Simulation summary

[rev-vdW-DF2 with spin-orbit coupling] a 5-layer stack of BN in Ab Ca Bc Ca Ac stacking, sites lettered from the bottom, anions in capitals (remark: not checked against measurements): EC(M) − E_vac,top = -1.764 eV, layer-resolved CBM weight (layer 1, numbered bottom to top) = 16 %, layer-resolved CBM weight (layer 2, numbered bottom to top) = 20 %, layer-resolved CBM weight (layer 3, numbered bottom to top) = 22 %, layer-resolved CBM weight (layer 4, numbered bottom to top) = 26 %, layer-resolved CBM weight (layer 5, numbered bottom to top) = 15 %
[rev-vdW-DF2 with spin-orbit coupling] a 5-layer stack of WSe2 in AbA BaB AcA CbC BcB stacking, sites lettered from the bottom, anions in capitals (remark: not checked against measurements): CB edge position (0.56 of the way from the zone centre to K) vs. top vacuum level = -4.180 eV, layer-resolved CBM weight (layer 1, numbered bottom to top) = 11 %, layer-resolved CBM weight (layer 2, numbered bottom to top) = 44 %, layer-resolved CBM weight (layer 3, numbered bottom to top) = 31 %, layer-resolved CBM weight (layer 4, numbered bottom to top) = 12 %, layer-resolved CBM weight (layer 5, numbered bottom to top) = 2 %
[rev-vdW-DF2 with spin-orbit coupling] 5-layer stack of MoS2 in AbA CaC BcB AbA BaB stacking, sites labeled bottom to top, uppercase for anions and lowercase for cations (remark: not checked against measurements): CB edge position (0.53 of the way from the zone centre to K) vs. top vacuum level = -4.559 eV, layer-resolved CBM weight (layer 1, numbered bottom to top) = 1 %, layer-resolved CBM weight (layer 2, numbered bottom to top) = 7 %, layer-resolved CBM weight (layer 3, numbered bottom to top) = 24 %, layer-resolved CBM weight (layer 4, numbered bottom to top) = 47 %, layer-resolved CBM weight (layer 5, numbered bottom to top) = 20 %
[HSE06 on r2SCAN+rVV10 geometries] AbA-BcB-AbA-BaB-AcA-stacked 5-layer WS2, sites labeled bottom to top, uppercase for anions and lowercase for cations (remark: not checked against measurements): CB edge position (0.53 of the way from the zone centre to K) vs. top vacuum level = -3.858 eV, layer-resolved CBM weight (layer 1, numbered bottom to top) = 6 %, layer-resolved CBM weight (layer 2, numbered bottom to top) = 16 %, layer-resolved CBM weight (layer 3, numbered bottom to top) = 38 %, layer-resolved CBM weight (layer 4, numbered bottom to top) = 32 %, layer-resolved CBM weight (layer 5, numbered bottom to top) = 8 %